compound & theory & conduction band step from the first layer to the second layer [eV] & valence band step from the second layer to the first layer [eV] & calculated band gap Eg of the first layer [eV] & calculated band gap Eg of the second layer [eV] \\
\hline
In0.3125Al0.6875P–AlAs0.25P0.75 heterointerface, strained to GaAs (001) & HSE06 + SOC & -0.199 & -0.018 & 2.087 & 1.870 \\